Formula	Case	Theory	Remark	BE(O 1s) relative to E_vac of the surface prior to adsorption (single-line experimental calibration) [eV]	O 1s binding energy shift relative to the substrate peak [eV]
SiO2(101) (α-cristobalite, single SiOH: 4.9 nm⁻²)	O atom (in BCl3HHfO2; bonded to H, B and Hf) of the adsorbed product of the step B-O-H* + HfCl4 → B-O-HfCl3* + HCl (earlier: BCl3 binds at O-H and loses Cl as HCl, then H2O replaces the grafted group's Cl with OH, releasing HCl (twice)), coverage 0.61 per nm²	PBEsol ΔSCF on r²SCAN+rVV10 geometries	its lab check passed, but had no case like this; the product may have lower forms	539.41	1.46